Calculated properties

Al6SbAs5 (R3); DFT-HSE06; bulk modulus: 72 GPa
CoPtGeSi (P4mm); DFT-PBEsol; bulk modulus: 187 GPa